First-principles data

Formula & Space group & Case & Method & Remark & Result \\
\hline
orthorhombic Ni₃Co₃FeMn & Pmm2 & in the MnFePd₃Ni₃ lattice & GGA-PBEsol & - & D(E) averaged from about 0.2 eV below to about 0.2 eV above E_F 1.143 states/eV per atom; spin polarization near E_F -61.69 %; maximum spin magnetic moment on a single atom 3.390 Bohr magnetons \\
rhombohedral Cu₄Pt & R3̄m & - & AM05 & doubtful: it includes the strain energy of another functional's geometry & enthalpy of formation 0.0 eV/atom \\